1. Zr3SnSe6Te2 (space group P1), at 3 GPa: r2SCAN+D3(BJ) distance from Se to its farthest first-shell neighbor 2.826 angstrom, change in cell volume -7.989 %
2. Ga8P7Sb (space group I-42m): PET-OMat-S (machine-learned potential) G_Hill 45.64 GPa, Young's modulus E in the Hill approximation 112.2 GPa, elastic modulus C11 112.6 GPa, elastic modulus C12 47.67 GPa, elastic modulus C13 47.58 GPa, elastic modulus C33 111.5 GPa
3. C6H6INO (space group P2_1): RS-DDH calculated lowest direct band-gap energy E_dir 5.948 eV
4. Ni3Si (space group Fm-3m): SCAN+rVV10 near-Fermi-level density of states (DOS, window half-width ≈ 0.2 eV) 0.631 states/eV per atom, ⟨v_F⟩ 4.761 10⁵ m/s
5. CuZn2Gd2 (space group C2/m): r2SCAN meta-GGA (remark: doubtful: it relaxed to a cell whose proportions differ from the given one's by over 8%) near-Fermi-level density of states (DOS, window half-width ≈ 0.2 eV) 0.809 states/eV per atom, DOS spin polarization near E_F 14.22 %, G_Hill 21.84 GPa, Young's modulus E in the Hill approximation 59.07 GPa, largest atomic spin magnetic moment 7.506 μ_B, isotropic Poisson ratio (VRH) 0.352
6. Sc5Ag4Zn (space group P4/mmm), -4.5% uniaxial strain along [110], other dimensions held: DFT (PBEsol) (remark: doubtful) elastic strain energy 19.08 meV/atom
7. TlCaNaSi (space group F-43m): HISS calculated bandgap energy 0.4 eV
8. ordered Mg0.5Cd0.5Cu2O3 (space group Pmm2): rMS-RPBEl (remark: doubtful: it includes the strain energy of another functional's geometry) formation energy per atom -0.8 eV/atom
9. C4H8N2S2 (space group C2/c): PBEsol+D3(BJ) average electron effective mass 1.12 mₑ
10. Sn2AgNiPd4 (space group P4/nmm): WC near-Fermi-level density of states (DOS, window half-width ≈ 0.4 eV) 0.581 states/eV per atom
11. InGa6Sb5As2 (space group R3m), -1.5% biaxial strain in the (0001) plane: r2SCAN meta-GGA unit cell dimension a 4.228 angstrom, lattice constant c 74.07 angstrom, mass per unit volume 5.612 g/cm^3, mean distance to the closest neighbouring atom 2.563 angstrom, minimum first-shell distance around In 2.616 angstrom, distance from In to its farthest first-shell neighbor 2.828 angstrom
12. GaHgBr4 (space group P-1), (001) biaxial strain, ε = +1.5%: PET-OMAD-S+D3(BJ) (machine-learned potential) elastic strain energy 1.049 meV/atom, mean biaxial stress (tension positive) 0.376 GPa
13. Mn2Li14O9 (space group P-3), (0001) biaxial strain, ε = +2%: HSE06 hybrid DFT lattice strain perpendicular to the (0001) planes -1.460 %
14. C3H5AuIN (space group P2_1/m): DD-RSH-CAM calculated bandgap energy 5.8 eV
15. ordered SnHgS1.5Te0.5 (space group R3m): HSE06 hybrid DFT calculated bandgap energy 0.9 eV
16. Cu7Ti3 (space group C2/m), using the Ti3Al7 cell parameters: DFT (PBEsol) magnetic moment 0.3 μ_B/atom